crystal & symmetry & functional & formation energy [eV/atom] \\
\hline
La2Cu2O5 & Pm & r2SCAN+U & -2.38 \\
Hf14Ge3N12 & P-6m2 & r²SCAN & -1.60 \\